Calculated properties

optB86b-vdW run on CuCd2GaS4 [I-42m, #121], Ag substitutional on Cu (Ag_Cu), 1 in every 5 substituted (remark: doubtful: it includes the strain energy of another functional's geometry) finished: energy of substitution = 0.26 eV